DFT results

ωB97M-V//ωB97X-D3(BJ) gives the gas-phase reaction NbF5(PH3)⁻ → NbF4(PH3) + F⁻ (remark: not checked against measurements) a reaction energy for dissociation at 0 K of 3.63 eV. ωB97M-V//ωB97X-D3(BJ) gives the gas-phase dissociation Me2CO⁺ → CH3C(O)CH2 + H⁺ (parent molecule: acetone) (remark: not checked against measurements) a reaction energy for dissociation at 0 K of 8.00 eV. ωB97M-V//ωB97X-D3(BJ) gives the gas-phase dissociation MoCl(NMe2)⁻ → Mo(NMe2) + Cl⁻ (remark: not checked against measurements; a ground state's spin is unsure) a reaction energy for dissociation at 0 K of 2.07 eV. ωB97M-V//ωB97X-D3(BJ) gives the gas-phase dissociation C6F14⁻ (much stretched) → n-C4F9 + C2F5⁻ (parent molecule: perfluorohexane) (remark: not checked against measurements) a reaction energy for dissociation at 0 K of 1.89 eV. ωB97M-V//ωB97X-D3(BJ) predicts that the gas-phase dissociation SnMe⁻ → Sn + CH3⁻ (remark: not checked against measurements; an atom's spin-orbit lowering may be too small) has a reaction energy for dissociation at 0 K of 3.03 eV. ωB97M-V//ωB97X-D3(BJ) predicts that the gas-phase dissociation APTES⁺ → Si(OEt)3⁺ + NH2CH2CH2CH2 (parent molecule: (3-aminopropyl)triethoxysilane) (remark: not checked against measurements) has a reaction energy for dissociation at 0 K of 1.96 eV. ωB97M-V//ωB97X-D3(BJ) gives gas-phase cleavage of the parent ion SnCl2(OH2)⁺ into the fragment ion SnCl(OH2)⁺ and atomic Cl (remark: not checked against measurements) a reaction energy for dissociation at 0 K of 1.33 eV. ωB97M-V//ωB97X-D3(BJ) predicts that the gas-phase dissociation InMeCl2⁻ → InCl2 + CH3⁻ (remark: not checked against measurements) has a reaction energy for dissociation at 0 K of 4.25 eV. ωB97M-V//ωB97X-D3(BJ) predicts that the gas-phase dissociation ScCl2Br⁺ → ScCl2⁺ + Br (remark: not checked against measurements) has a reaction energy for dissociation at 0 K of 1.06 eV. ωB97M-V//ωB97X-D3(BJ) predicts that the gas-phase dissociation iPr-amd⁻ → (CH3)2CHNC(CH3)N⁻ + iPr (parent molecule: the neutral radical of the N,N'-diisopropylacetamidinato ligand) (remark: not checked against measurements) has a reaction energy for dissociation at 0 K of 3.17 eV. ωB97M-V//ωB97X-D3(BJ) gives rearranged TeO2Br⁺ → TeOBr⁺ + O (gas phase) (remark: not checked against measurements) a reaction energy for dissociation at 0 K of 2.02 eV. ωB97M-V//ωB97X-D3(BJ) gives the gas-phase dissociation SnMe3(OSiH3)⁻ → SnMe2(OSiH3) + CH3⁻ (remark: not checked against measurements; the ion is at best metastable; a dipole-bound anion wouldn't show in this basis) a reaction energy for dissociation at 0 K of 2.84 eV.